Relaxed structures from a DFT study of the reaction O-H* + O-SiH2(NEt2)* → (O)2SiH2* + HNEt2 (later ligand exchange; following O-H* + SiH2(NEt2)2 → O-SiH2(NEt2)* + HNEt2; the grafted Si is bonded to one O of the surface) on hydroxylated monoclinic HfO2(001), with 7.6 bridging OH per nm²

They can include metastable forms, forms that only their symmetry keeps from distorting, and reference structures, such as a clean host or a free molecule. Many lattices were held, and may come from another functional. Learned potentials proposed many of the starting structures, and made any amorphous part.

A slab (4 C, 27 H, 32 Hf, 1 N, 72 O and 1 Si atoms), relaxed in r2SCAN+rVV10 with the first 36 atoms held:
137
Lattice="10.179 0 0 0 10.3684 0 0 0 27.5" pbc="T T F"
H 3.292 1.962 6
H 8.381 1.962 6.001
H 3.289 7.146 6
H 8.379 7.145 6
O 3.831 1.323 6.473
O 8.92 1.323 6.473
O 3.829 6.508 6.472
O 8.919 6.507 6.472
H 0.565 0.193 6.641
H 5.654 0.192 6.641
H 0.564 5.377 6.64
H 5.653 5.374 6.643
O 4.339 3.886 6.775
O 9.429 3.885 6.775
O 4.34 9.069 6.774
O 9.429 9.069 6.774
O 1.188 0.791 7.1
O 6.277 0.791 7.099
O 1.187 5.975 7.099
O 6.276 5.973 7.1
Hf 2.993 4.966 7.691
Hf 8.083 4.966 7.691
Hf 2.994 10.15 7.691
Hf 8.083 10.15 7.691
Hf 5.069 2.405 7.925
Hf 10.159 2.406 7.924
Hf 5.069 7.59 7.924
Hf 10.158 7.59 7.924
O 1.733 3.438 8.218
O 6.823 3.437 8.218
O 1.733 8.621 8.218
O 6.823 8.621 8.218
O 3.591 1.225 9.029
O 8.681 1.225 9.029
O 3.591 6.409 9.028
O 8.681 6.409 9.028
O 4.034 3.888 9.306
O 9.122 3.887 9.307
O 4.035 9.072 9.304
O 9.123 9.073 9.307
O 5.901 1.647 9.832
O 0.809 1.651 9.835
O 0.81 6.833 9.833
O 5.901 6.831 9.832
Hf 2.465 2.77 10.196
Hf 7.553 2.771 10.197
Hf 2.464 7.958 10.195
Hf 7.553 7.957 10.196
Hf 4.698 0.216 10.653
Hf 9.785 0.217 10.653
Hf 4.697 5.4 10.651
Hf 9.786 5.4 10.651
O 1.299 4.261 10.935
O 6.388 4.262 10.939
O 6.39 9.449 10.939
O 1.304 9.458 10.927
O 3.128 1.326 11.597
O 8.215 1.328 11.598
O 3.127 6.511 11.592
O 8.215 6.511 11.595
O 3.62 3.835 11.865
O 8.708 3.836 11.866
O 3.622 9.021 11.858
O 8.709 9.021 11.863
O 0.349 0.892 12.54
O 5.446 0.896 12.532
O 0.35 6.069 12.526
O 5.446 6.08 12.527
Hf 2.053 4.944 12.805
Hf 7.143 4.949 12.81
Hf 2.053 10.129 12.805
Hf 7.15 10.135 12.811
Hf 4.277 2.394 13.267
Hf 9.371 2.404 13.269
Hf 4.284 7.584 13.257
Hf 9.37 7.578 13.259
O 0.861 3.499 13.616
O 5.948 3.499 13.613
O 0.88 8.649 13.569
O 5.959 8.681 13.606
O 2.696 1.278 14.167
O 7.801 1.283 14.171
O 2.712 6.456 14.154
O 7.79 6.47 14.165
O 3.167 3.942 14.425
O 8.256 3.957 14.426
O 3.174 9.129 14.41
O 8.271 9.14 14.429
O 10.079 6.936 15.242
O 4.983 1.76 15.26
O 10.065 1.791 15.279
O 4.985 6.953 15.252
Hf 1.669 2.769 15.536
Hf 6.755 2.766 15.527
Hf 1.679 7.927 15.497
Hf 6.76 7.945 15.518
Hf 3.727 0.212 15.775
Hf 8.837 0.229 15.788
Hf 3.744 5.395 15.773
Hf 8.82 5.406 15.789
O 0.523 9.597 16.184
O 0.472 4.407 16.327
O 5.563 4.404 16.315
O 5.556 9.589 16.314
O 2.386 1.297 16.718
O 7.434 1.275 16.705
H 6.191 5.044 16.726
O 7.417 6.447 16.698
O 2.391 6.469 16.701
H 1.094 10.194 16.711
H 6.192 10.253 16.672
H 1.094 5.03 16.764
O 8.023 8.994 16.939
O 2.914 3.848 16.982
O 7.996 3.84 16.971
O 2.913 9.014 16.964
H 3.459 3.191 17.424
H 3.466 8.358 17.399
H 8.537 3.213 17.459
H 9.626 7.51 18.326
H 9.871 2.211 18.365
Si 8.644 8.623 18.406
H 1.167 9.023 18.838
N 9.522 10.019 18.934
H 1.313 0.365 19.13
H 7.814 0.828 19.067
H 7.52 8.28 19.314
C 9.516 2.088 19.398
C 0.725 9.848 19.401
C 8.79 0.759 19.556
H 8.856 2.921 19.654
H 0.222 2.159 20.035
H 8.605 0.572 20.625
C 0.851 9.568 20.894
H 0.287 8.672 21.173
H 1.899 9.406 21.159
H 0.482 0.032 21.501

A slab (4 C, 27 H, 32 Hf, 1 N, 72 O and 1 Si atoms), relaxed in r2SCAN+rVV10 with the first 36 atoms held:
137
Lattice="10.179 0 0 0 10.3684 0 0 0 27.5" pbc="T T F"
H 3.292 1.962 6
H 8.381 1.962 6.001
H 3.289 7.146 6
H 8.379 7.145 6
O 3.831 1.323 6.473
O 8.92 1.323 6.473
O 3.829 6.508 6.472
O 8.919 6.507 6.472
H 0.565 0.193 6.641
H 5.654 0.192 6.641
H 0.564 5.377 6.64
H 5.653 5.374 6.643
O 4.339 3.886 6.775
O 9.429 3.885 6.775
O 4.34 9.069 6.774
O 9.429 9.069 6.774
O 1.188 0.791 7.1
O 6.277 0.791 7.099
O 1.187 5.975 7.099
O 6.276 5.973 7.1
Hf 2.993 4.966 7.691
Hf 8.083 4.966 7.691
Hf 2.994 10.15 7.691
Hf 8.083 10.15 7.691
Hf 5.069 2.405 7.925
Hf 10.159 2.406 7.924
Hf 5.069 7.59 7.924
Hf 10.158 7.59 7.924
O 1.733 3.438 8.218
O 6.823 3.437 8.218
O 1.733 8.621 8.218
O 6.823 8.621 8.218
O 3.591 1.225 9.029
O 8.681 1.225 9.029
O 3.591 6.409 9.028
O 8.681 6.409 9.028
O 4.034 3.888 9.307
O 9.122 3.887 9.307
O 4.034 9.072 9.306
O 9.123 9.072 9.306
O 0.81 1.648 9.832
O 5.901 1.646 9.831
O 0.811 6.831 9.831
O 5.901 6.83 9.831
Hf 2.464 2.771 10.196
Hf 7.552 2.772 10.197
Hf 2.463 7.957 10.195
Hf 7.553 7.957 10.195
Hf 9.786 5.4 10.65
Hf 4.696 0.217 10.652
Hf 9.785 0.218 10.652
Hf 4.697 5.401 10.652
O 1.298 4.26 10.938
O 6.387 4.262 10.941
O 6.387 9.447 10.938
O 1.3 9.453 10.933
O 3.127 1.328 11.597
O 8.216 1.328 11.595
O 3.127 6.512 11.593
O 8.216 6.511 11.594
O 3.621 3.837 11.867
O 8.708 3.838 11.868
O 3.62 9.023 11.862
O 8.708 9.022 11.863
O 0.352 0.898 12.534
O 5.446 0.9 12.528
O 0.355 6.077 12.523
O 5.446 6.083 12.528
Hf 2.053 4.946 12.807
Hf 7.143 4.95 12.812
Hf 2.052 10.132 12.808
Hf 7.145 10.136 12.806
Hf 4.279 2.396 13.268
Hf 9.371 2.404 13.267
Hf 4.28 7.584 13.261
Hf 9.37 7.577 13.259
O 0.861 3.503 13.617
O 5.951 3.5 13.616
O 0.868 8.668 13.588
O 5.951 8.689 13.611
O 2.7 1.279 14.168
O 7.799 1.284 14.164
O 2.706 6.46 14.158
O 7.791 6.472 14.163
O 3.167 3.943 14.427
O 8.259 3.96 14.432
O 3.169 9.129 14.419
O 8.261 9.136 14.424
O 10.077 6.937 15.24
O 4.982 6.955 15.25
O 4.989 1.757 15.259
O 10.067 1.78 15.27
Hf 1.668 2.768 15.535
Hf 6.758 2.766 15.529
Hf 1.672 7.937 15.51
Hf 6.754 7.952 15.521
Hf 3.732 0.213 15.78
Hf 8.832 0.217 15.772
Hf 3.741 5.399 15.776
Hf 8.817 5.411 15.795
O 0.511 9.603 16.228
O 0.467 4.403 16.326
O 5.56 4.402 16.313
O 5.564 9.589 16.328
O 2.392 1.302 16.718
O 7.442 1.266 16.698
H 6.186 5.047 16.72
O 7.39 6.442 16.686
O 2.389 6.478 16.704
H 1.098 10.193 16.745
H 6.2 10.25 16.69
H 1.086 5.016 16.778
O 8 3.838 16.979
O 2.908 3.854 16.983
O 2.908 9.026 16.975
O 8.062 8.986 16.956
H 3.444 3.199 17.438
H 8.561 3.204 17.436
H 3.445 8.374 17.434
H 9.792 1.711 18.106
H 9.554 7.221 18.126
Si 8.645 8.368 18.37
H 1.463 7.607 18.888
H 7.858 0.433 19.155
C 9.582 1.706 19.185
H 7.461 7.952 19.161
N 9.551 9.577 19.188
H 1.427 10.087 19.16
H 8.973 2.582 19.428
C 8.86 0.428 19.598
H 0.366 1.818 19.688
C 0.722 9.475 19.744
C 1.282 8.068 19.86
H 0.612 7.417 20.431
H 2.24 8.112 20.386
H 8.731 0.438 20.694
H 0.692 9.919 20.752

A slab (4 C, 27 H, 32 Hf, 1 N, 72 O and 1 Si atoms), relaxed in r2SCAN+rVV10 with the first 36 atoms held:
137
Lattice="10.179 0 0 0 10.3684 0 0 0 27.5" pbc="T T F"
H 3.292 1.962 6
H 8.381 1.962 6.001
H 3.289 7.146 6
H 8.379 7.145 6
O 3.831 1.323 6.473
O 8.92 1.323 6.473
O 3.829 6.508 6.472
O 8.919 6.507 6.472
H 0.565 0.193 6.641
H 5.654 0.192 6.641
H 0.564 5.377 6.64
H 5.653 5.374 6.643
O 4.339 3.886 6.775
O 9.429 3.885 6.775
O 4.34 9.069 6.774
O 9.429 9.069 6.774
O 1.188 0.791 7.1
O 6.277 0.791 7.099
O 1.187 5.975 7.099
O 6.276 5.973 7.1
Hf 2.993 4.966 7.691
Hf 8.083 4.966 7.691
Hf 2.994 10.15 7.691
Hf 8.083 10.15 7.691
Hf 5.069 2.405 7.925
Hf 10.159 2.406 7.924
Hf 5.069 7.59 7.924
Hf 10.158 7.59 7.924
O 1.733 3.438 8.218
O 6.823 3.437 8.218
O 1.733 8.621 8.218
O 6.823 8.621 8.218
O 3.591 1.225 9.029
O 8.681 1.225 9.029
O 3.591 6.409 9.028
O 8.681 6.409 9.028
O 4.034 3.888 9.307
O 9.122 3.887 9.307
O 4.034 9.072 9.306
O 9.123 9.072 9.307
O 0.812 1.646 9.831
O 5.901 1.646 9.831
O 0.813 6.829 9.829
O 5.901 6.83 9.831
Hf 2.464 2.771 10.196
Hf 7.552 2.772 10.197
Hf 2.463 7.957 10.195
Hf 7.552 7.957 10.196
Hf 4.697 0.216 10.653
Hf 9.786 0.218 10.653
Hf 4.697 5.401 10.651
Hf 9.787 5.4 10.65
O 1.297 4.259 10.939
O 6.388 4.262 10.94
O 1.298 9.448 10.936
O 6.388 9.446 10.94
O 3.129 1.327 11.595
O 8.216 1.328 11.597
O 3.128 6.511 11.594
O 8.217 6.51 11.593
O 3.621 3.837 11.866
O 8.709 3.837 11.869
O 3.619 9.023 11.864
O 8.708 9.023 11.866
O 0.355 0.9 12.531
O 5.448 0.899 12.528
O 0.358 6.082 12.521
O 5.447 6.084 12.527
Hf 2.053 4.946 12.807
Hf 7.144 4.95 12.81
Hf 2.053 10.131 12.809
Hf 7.146 10.134 12.811
Hf 4.282 2.397 13.266
Hf 9.37 2.399 13.269
Hf 4.278 7.581 13.262
Hf 9.374 7.579 13.261
O 0.857 3.505 13.618
O 5.952 3.501 13.615
O 0.864 8.68 13.603
O 5.95 8.688 13.612
O 2.705 1.278 14.162
O 7.799 1.281 14.169
O 2.704 6.459 14.16
O 7.796 6.47 14.16
O 3.168 3.942 14.424
O 8.26 3.956 14.431
O 3.168 9.126 14.424
O 8.262 9.135 14.431
O 4.985 6.948 15.248
O 10.083 6.933 15.237
O 4.995 1.755 15.258
O 10.073 1.767 15.269
Hf 1.67 2.767 15.529
Hf 6.76 2.768 15.529
Hf 1.67 7.938 15.523
Hf 6.757 7.943 15.515
Hf 3.738 0.212 15.777
Hf 8.831 0.214 15.789
Hf 3.741 5.397 15.776
Hf 8.827 5.404 15.79
O 0.475 4.399 16.327
O 5.564 4.401 16.315
O 0.494 9.593 16.272
O 5.559 9.578 16.328
O 2.395 1.3 16.704
O 7.46 1.284 16.706
H 6.191 5.045 16.723
O 7.406 6.434 16.681
O 2.398 6.482 16.708
H 6.193 10.22 16.721
H 1.091 5.005 16.79
H 1.096 10.195 16.758
O 2.911 3.849 16.979
O 8.01 3.838 16.983
O 2.908 9.033 16.983
O 8.029 8.975 16.96
H 3.444 3.199 17.444
H 8.561 3.19 17.432
H 3.452 8.377 17.428
H 9.699 7.343 18.056
Si 8.631 8.338 18.355
H 7.142 0.816 18.924
H 1.371 0.884 18.859
H 1.087 8.748 18.964
H 7.532 7.699 19.111
N 9.383 9.594 19.276
C 0.6 9.401 19.693
H 6.586 9.702 19.726
C 1.399 0.324 19.797
C 7.168 0.251 19.859
H 2.447 0.088 20.005
C 8.601 10.333 20.276
H 9.1 0.922 20.467
H 6.673 0.839 20.636
H 1.044 0.97 20.604
H 0.635 8.877 20.664
H 8.609 9.785 21.235

A slab (4 C, 27 H, 32 Hf, 1 N, 72 O and 1 Si atoms), relaxed in r2SCAN+rVV10 with the first 36 atoms held:
137
Lattice="10.179 0 0 0 10.3684 0 0 0 27.5" pbc="T T F"
H 3.292 1.962 6
H 8.381 1.962 6.001
H 3.289 7.146 6
H 8.379 7.145 6
O 3.831 1.323 6.473
O 8.92 1.324 6.473
O 3.829 6.508 6.472
O 8.919 6.507 6.472
H 0.565 0.193 6.641
H 5.654 0.192 6.641
H 0.564 5.377 6.64
H 5.653 5.374 6.643
O 4.339 3.886 6.775
O 9.429 3.885 6.775
O 4.34 9.07 6.774
O 9.429 9.07 6.774
O 1.188 0.791 7.1
O 6.277 0.791 7.099
O 1.187 5.975 7.099
O 6.276 5.973 7.1
Hf 2.993 4.966 7.691
Hf 8.083 4.966 7.691
Hf 2.994 10.15 7.691
Hf 8.083 10.15 7.691
Hf 5.069 2.406 7.925
Hf 10.158 2.406 7.924
Hf 5.069 7.59 7.924
Hf 10.158 7.59 7.924
O 1.733 3.438 8.218
O 6.823 3.437 8.218
O 1.733 8.621 8.218
O 6.823 8.621 8.218
O 3.591 1.225 9.029
O 8.681 1.225 9.029
O 3.592 6.409 9.028
O 8.681 6.409 9.028
O 4.034 3.888 9.305
O 9.122 3.887 9.306
O 4.037 9.072 9.303
O 9.123 9.073 9.307
O 5.901 1.647 9.832
O 0.807 1.653 9.836
O 0.81 6.834 9.834
O 5.901 6.832 9.832
Hf 2.466 2.77 10.195
Hf 7.554 2.772 10.197
Hf 2.465 7.958 10.194
Hf 7.552 7.958 10.197
Hf 4.697 5.4 10.65
Hf 4.701 0.215 10.653
Hf 9.786 0.218 10.653
Hf 9.786 5.4 10.65
O 1.299 4.262 10.934
O 6.389 4.263 10.938
O 6.393 9.45 10.941
O 1.307 9.462 10.923
O 3.13 1.326 11.596
O 8.216 1.328 11.599
O 3.128 6.51 11.591
O 8.216 6.511 11.595
O 3.62 3.835 11.863
O 8.709 3.835 11.865
O 3.625 9.02 11.855
O 8.711 9.022 11.866
O 0.348 0.889 12.543
O 5.448 0.895 12.534
O 0.347 6.065 12.529
O 5.447 6.08 12.526
Hf 2.053 4.944 12.803
Hf 7.145 4.95 12.808
Hf 2.054 10.128 12.802
Hf 7.154 10.137 12.816
Hf 4.277 2.394 13.264
Hf 9.371 2.403 13.27
Hf 4.288 7.585 13.255
Hf 9.371 7.579 13.26
O 0.864 3.498 13.615
O 5.948 3.5 13.61
O 0.889 8.638 13.558
O 5.965 8.68 13.607
O 2.696 1.277 14.164
O 7.804 1.286 14.175
O 2.718 6.456 14.152
O 7.791 6.471 14.167
O 3.168 3.942 14.422
O 8.257 3.959 14.423
O 3.178 9.129 14.405
O 8.277 9.145 14.437
O 10.081 6.937 15.244
O 4.98 1.762 15.256
O 10.063 1.798 15.286
O 4.988 6.955 15.254
Hf 1.671 2.769 15.533
Hf 6.753 2.767 15.522
Hf 1.684 7.921 15.489
Hf 6.764 7.944 15.521
Hf 3.732 0.21 15.769
Hf 8.841 0.236 15.806
Hf 3.748 5.393 15.77
Hf 8.822 5.405 15.788
O 0.536 9.6 16.154
O 0.475 4.409 16.328
O 5.565 4.406 16.315
O 5.561 9.591 16.311
O 2.386 1.291 16.711
O 7.413 1.273 16.703
H 6.195 5.046 16.723
O 7.421 6.445 16.7
O 2.392 6.463 16.698
H 1.108 10.217 16.659
H 6.195 10.265 16.658
H 1.099 5.036 16.756
O 8.024 8.99 16.944
O 2.919 3.844 16.98
O 7.995 3.837 16.965
O 2.921 9.007 16.957
H 3.471 3.186 17.413
H 3.478 8.348 17.383
H 8.533 3.209 17.456
H 9.685 7.626 18.377
Si 8.683 8.723 18.412
H 9.883 2.42 18.473
H 1.222 9.289 18.654
N 9.527 10.199 18.805
H 1.289 0.622 19.012
H 7.796 0.964 19.011
C 0.749 10.069 19.254
H 7.607 8.426 19.391
C 8.765 0.876 19.51
C 9.473 2.224 19.473
H 8.783 3.028 19.739
H 0.14 2.269 20.162
H 8.571 0.596 20.557
C 0.909 9.732 20.731
H 0.395 8.797 20.979
H 1.969 9.606 20.971
H 0.515 0.148 21.382

A slab (4 C, 27 H, 32 Hf, 1 N, 72 O and 1 Si atoms), relaxed in r2SCAN+rVV10 with the first 36 atoms held:
137
Lattice="10.179 0 0 0 10.3684 0 0 0 27.5" pbc="T T F"
H 3.292 1.962 6
H 8.381 1.962 6.001
H 3.289 7.146 6
H 8.379 7.145 6
O 3.831 1.323 6.473
O 8.92 1.324 6.473
O 3.829 6.508 6.472
O 8.919 6.507 6.472
H 0.565 0.193 6.641
H 5.654 0.192 6.641
H 0.564 5.377 6.64
H 5.653 5.374 6.643
O 4.339 3.886 6.775
O 9.429 3.885 6.775
O 4.34 9.07 6.774
O 9.429 9.07 6.774
O 1.188 0.791 7.1
O 6.277 0.791 7.099
O 1.187 5.975 7.099
O 6.276 5.973 7.1
Hf 2.993 4.966 7.691
Hf 8.083 4.966 7.691
Hf 2.994 10.15 7.691
Hf 8.083 10.151 7.691
Hf 5.069 2.406 7.925
Hf 10.159 2.406 7.925
Hf 5.069 7.59 7.924
Hf 10.158 7.59 7.924
O 1.733 3.438 8.218
O 6.823 3.437 8.218
O 1.733 8.621 8.218
O 6.823 8.621 8.218
O 3.591 1.225 9.029
O 8.681 1.225 9.029
O 3.592 6.409 9.028
O 8.681 6.409 9.028
O 4.035 3.887 9.309
O 9.12 3.886 9.312
O 4.034 9.072 9.302
O 9.125 9.071 9.3
O 0.813 1.648 9.827
O 5.9 1.649 9.828
O 0.81 6.829 9.83
O 5.904 6.829 9.832
Hf 2.465 2.771 10.197
Hf 7.549 2.775 10.2
Hf 2.462 7.956 10.19
Hf 7.555 7.958 10.194
Hf 4.692 0.22 10.648
Hf 9.788 0.217 10.647
Hf 4.705 5.398 10.655
Hf 9.785 5.399 10.654
O 1.298 4.26 10.937
O 1.299 9.451 10.927
O 6.387 9.454 10.923
O 6.391 4.26 10.955
O 3.125 1.329 11.596
O 8.214 1.33 11.597
O 3.13 6.509 11.593
O 8.213 6.51 11.609
O 8.707 9.021 11.845
O 3.624 3.838 11.871
O 8.709 3.838 11.885
O 3.612 9.023 11.853
O 0.351 0.901 12.523
O 5.45 0.914 12.514
O 0.36 6.078 12.516
O 5.453 6.083 12.53
Hf 2.051 4.936 12.81
Hf 7.152 4.948 12.838
Hf 2.048 10.134 12.803
Hf 7.153 10.156 12.781
Hf 4.256 7.57 13.243
Hf 4.29 2.401 13.273
Hf 9.371 2.396 13.285
Hf 9.368 7.57 13.255
O 0.869 3.485 13.61
O 5.967 3.499 13.63
O 0.85 8.686 13.59
O 5.922 8.711 13.576
O 2.713 1.275 14.163
O 7.791 1.281 14.178
O 2.696 6.455 14.154
O 7.776 6.468 14.212
O 3.172 3.941 14.433
O 3.16 9.124 14.414
O 8.248 9.149 14.376
O 8.288 3.958 14.475
O 4.976 6.943 15.223
O 10.082 6.93 15.192
O 5.009 1.748 15.254
O 10.083 1.726 15.258
Hf 6.709 8.008 15.428
Hf 1.669 2.748 15.525
Hf 6.785 2.747 15.537
Hf 1.67 7.941 15.516
Hf 3.736 0.214 15.773
Hf 8.832 0.166 15.795
Hf 3.725 5.403 15.786
Hf 8.851 5.437 15.86
O 0.467 4.368 16.284
O 5.548 4.374 16.304
O 0.496 9.58 16.288
O 5.573 9.605 16.305
O 2.411 1.304 16.715
O 7.497 1.263 16.731
O 2.363 6.476 16.691
H 6.205 10.225 16.736
H 1.052 4.947 16.814
O 7.387 6.567 16.769
H 1.101 10.15 16.805
H 6.127 4.924 16.86
O 8.048 8.859 16.881
O 2.888 3.856 16.99
O 7.956 3.877 17.025
O 2.92 9.026 16.961
H 3.42 3.193 17.439
H 3.406 8.395 17.499
H 8.47 3.256 17.55
H 9.464 6.417 17.63
H 5.009 6.956 17.853
Si 8.384 7.572 17.957
H 9.463 8.321 18.693
H 6.678 5.323 18.793
C 4.956 6.623 18.898
H 4.224 5.81 18.976
N 7.342 7.252 19.286
C 6.344 6.194 19.366
H 4.578 7.467 19.485
H 7.913 9.003 20.276
H 6.276 5.851 20.406
C 7.492 8.023 20.52
H 6.494 8.217 20.937
H 9.386 7.224 21.171
C 8.371 7.34 21.56
H 7.991 6.346 21.814
H 8.418 7.927 22.483

A slab (4 C, 27 H, 32 Hf, 1 N, 72 O and 1 Si atoms), relaxed in r2SCAN+rVV10 with the first 36 atoms held:
137
Lattice="10.179 0 0 0 10.3684 0 0 0 30" pbc="T T F"
H 3.292 1.962 6
H 8.381 1.962 6.001
H 3.289 7.146 6
H 8.379 7.145 6
O 3.831 1.323 6.473
O 8.92 1.324 6.473
O 3.829 6.508 6.472
O 8.919 6.507 6.472
H 0.565 0.193 6.641
H 5.654 0.192 6.641
H 0.564 5.377 6.64
H 5.653 5.374 6.643
O 4.339 3.886 6.775
O 9.429 3.885 6.775
O 4.34 9.07 6.774
O 9.429 9.07 6.774
O 1.188 0.791 7.1
O 6.277 0.791 7.099
O 1.187 5.975 7.099
O 6.276 5.973 7.1
Hf 2.993 4.966 7.691
Hf 8.083 4.966 7.691
Hf 2.994 10.15 7.691
Hf 8.083 10.15 7.691
Hf 5.069 2.406 7.925
Hf 10.158 2.406 7.924
Hf 5.069 7.59 7.924
Hf 10.158 7.59 7.924
O 1.733 3.438 8.218
O 6.823 3.437 8.218
O 1.733 8.621 8.218
O 6.823 8.621 8.218
O 3.591 1.225 9.029
O 8.681 1.225 9.029
O 3.592 6.409 9.028
O 8.681 6.409 9.028
O 4.034 3.887 9.306
O 9.122 3.887 9.306
O 4.036 9.072 9.304
O 9.123 9.073 9.307
O 5.901 1.647 9.832
O 0.808 1.652 9.836
O 0.81 6.834 9.833
O 5.901 6.832 9.832
Hf 2.466 2.77 10.195
Hf 7.553 2.772 10.197
Hf 2.464 7.958 10.194
Hf 7.553 7.958 10.197
Hf 4.697 5.4 10.65
Hf 9.786 5.4 10.65
Hf 4.7 0.215 10.653
Hf 9.786 0.218 10.652
O 1.299 4.262 10.934
O 6.389 4.263 10.937
O 1.306 9.461 10.924
O 6.392 9.45 10.939
O 3.129 1.326 11.597
O 8.215 1.328 11.598
O 3.127 6.51 11.591
O 8.215 6.511 11.595
O 3.62 3.835 11.863
O 8.708 3.835 11.865
O 3.624 9.02 11.856
O 8.71 9.022 11.865
O 0.348 0.89 12.541
O 5.447 0.895 12.534
O 0.348 6.067 12.527
O 5.446 6.08 12.526
Hf 2.053 4.945 12.803
Hf 7.144 4.95 12.807
Hf 2.053 10.128 12.803
Hf 7.153 10.137 12.815
Hf 4.276 2.394 13.265
Hf 9.37 2.403 13.269
Hf 4.287 7.585 13.256
Hf 9.37 7.579 13.259
O 0.862 3.498 13.614
O 5.947 3.499 13.609
O 0.887 8.641 13.56
O 5.965 8.678 13.605
O 2.694 1.278 14.165
O 7.803 1.286 14.174
O 2.716 6.456 14.152
O 7.79 6.471 14.166
O 3.167 3.942 14.422
O 8.256 3.959 14.422
O 3.177 9.129 14.406
O 8.276 9.144 14.436
O 10.081 6.936 15.243
O 4.979 1.763 15.257
O 10.063 1.796 15.283
O 4.987 6.955 15.254
Hf 1.67 2.768 15.532
Hf 6.751 2.767 15.52
Hf 1.682 7.923 15.491
Hf 6.763 7.944 15.519
Hf 3.729 0.211 15.771
Hf 8.839 0.236 15.803
Hf 3.745 5.395 15.77
Hf 8.821 5.405 15.785
O 0.53 9.599 16.162
O 0.474 4.409 16.324
O 5.563 4.407 16.312
O 5.557 9.592 16.308
O 2.382 1.292 16.713
O 7.414 1.274 16.701
H 6.193 5.045 16.723
O 7.422 6.446 16.699
O 2.39 6.465 16.699
H 1.103 10.212 16.671
H 6.192 10.262 16.658
H 1.097 5.034 16.757
O 8.018 8.992 16.942
O 2.916 3.844 16.978
O 7.994 3.837 16.964
O 2.918 9.009 16.958
H 3.464 3.188 17.417
H 3.473 8.352 17.389
H 8.531 3.21 17.456
H 9.894 2.407 18.44
H 9.651 7.624 18.401
Si 8.656 8.727 18.419
H 1.192 9.249 18.697
N 9.514 10.192 18.818
H 7.796 0.98 19.005
H 1.285 0.58 19.061
C 0.723 10.036 19.291
C 9.487 2.228 19.444
H 7.563 8.438 19.381
C 8.765 0.889 19.503
H 8.807 3.044 19.704
H 0.158 2.274 20.129
H 8.568 0.63 20.555
C 0.848 9.694 20.769
H 0.315 8.767 21.004
H 1.9 9.551 21.033
H 0.451 0.115 21.413

A slab (4 C, 27 H, 32 Hf, 1 N, 72 O and 1 Si atoms), relaxed in r2SCAN+rVV10 with the first 36 atoms held:
137
Lattice="10.179 0 0 0 10.3684 0 0 0 30" pbc="T T F"
H 3.292 1.962 6
H 8.381 1.962 6.001
H 3.289 7.146 6
H 8.379 7.145 6
O 3.831 1.323 6.473
O 8.92 1.324 6.473
O 3.829 6.508 6.472
O 8.919 6.507 6.472
H 0.565 0.193 6.641
H 5.654 0.192 6.641
H 0.564 5.377 6.64
H 5.653 5.374 6.643
O 4.339 3.886 6.775
O 9.429 3.885 6.775
O 4.34 9.07 6.774
O 9.429 9.07 6.774
O 1.188 0.791 7.1
O 6.277 0.791 7.099
O 1.187 5.975 7.099
O 6.276 5.973 7.1
Hf 2.993 4.966 7.691
Hf 8.083 4.966 7.691
Hf 2.994 10.15 7.691
Hf 8.083 10.15 7.691
Hf 5.069 2.406 7.925
Hf 10.158 2.406 7.924
Hf 5.069 7.59 7.924
Hf 10.158 7.59 7.924
O 1.733 3.438 8.218
O 6.823 3.437 8.218
O 1.733 8.621 8.218
O 6.823 8.621 8.218
O 3.591 1.225 9.029
O 8.681 1.225 9.029
O 3.592 6.409 9.028
O 8.681 6.409 9.028
O 4.034 3.886 9.308
O 9.121 3.887 9.31
O 4.033 9.071 9.309
O 9.122 9.072 9.309
O 0.812 1.647 9.834
O 5.906 1.637 9.826
O 0.811 6.832 9.832
O 5.907 6.823 9.823
Hf 2.464 2.772 10.197
Hf 7.551 2.77 10.197
Hf 2.462 7.957 10.198
Hf 7.552 7.954 10.196
Hf 4.698 5.403 10.65
Hf 4.695 0.218 10.653
Hf 9.787 0.218 10.654
Hf 9.786 5.402 10.652
O 1.3 4.264 10.936
O 6.381 4.252 10.948
O 1.297 9.447 10.942
O 6.377 9.432 10.953
O 3.128 1.326 11.596
O 8.218 1.329 11.597
O 3.128 6.511 11.594
O 8.218 6.513 11.593
O 3.624 3.837 11.868
O 8.706 3.843 11.872
O 3.617 9.025 11.872
O 8.706 9.024 11.868
O 0.356 0.899 12.531
O 5.458 0.917 12.516
O 0.356 6.083 12.528
O 5.459 6.104 12.511
Hf 2.054 4.949 12.806
Hf 7.14 4.949 12.814
Hf 2.055 10.133 12.815
Hf 7.139 10.132 12.811
Hf 4.288 2.398 13.269
Hf 9.371 2.403 13.263
Hf 4.275 7.576 13.269
Hf 9.369 7.581 13.263
O 0.863 3.502 13.603
O 5.943 3.519 13.637
O 0.859 8.683 13.61
O 5.914 8.731 13.651
O 2.72 1.278 14.164
O 7.789 1.281 14.163
O 2.694 6.463 14.161
O 7.795 6.464 14.158
O 3.169 3.941 14.423
O 8.26 3.948 14.443
O 3.163 9.126 14.441
O 8.251 9.119 14.426
O 10.088 1.771 15.235
O 5.007 6.896 15.208
O 5.017 1.732 15.262
O 10.069 6.952 15.265
Hf 1.671 2.765 15.518
Hf 6.768 2.775 15.55
Hf 1.652 7.957 15.531
Hf 6.75 7.952 15.521
Hf 3.742 0.207 15.794
Hf 8.83 0.234 15.752
Hf 3.738 5.394 15.773
Hf 8.809 5.42 15.793
O 0.469 4.404 16.302
O 5.55 4.387 16.347
O 0.477 9.62 16.277
O 5.471 9.442 16.393
O 2.373 1.283 16.697
O 7.583 1.368 16.734
H 6.178 5.034 16.745
O 2.409 6.494 16.708
O 7.398 6.462 16.694
H 1.096 10.245 16.715
H 1.086 5.011 16.762
O 2.903 3.842 16.978
O 8.001 3.891 17.016
O 2.856 9.042 17.01
O 8.014 9.035 16.959
H 3.433 8.34 17.33
H 5.788 9.649 17.312
H 3.457 3.189 17.419
H 8.564 3.203 17.384
H 5.3 1.52 17.866
Si 7.99 9.193 18.582
C 5.074 1.429 18.935
H 8.971 10.252 18.941
H 4.107 0.938 19.056
N 6.399 9.67 19.124
H 8.336 7.906 19.225
H 4.995 2.447 19.333
H 3.648 9.065 19.268
H 7.138 1.241 19.431
H 5.796 7.686 19.36
C 6.216 0.682 19.615
C 5.694 8.63 19.91
C 4.223 8.902 20.181
H 6.065 0.665 20.704
H 3.796 8.041 20.703
H 4.087 9.773 20.826
H 6.202 8.478 20.876
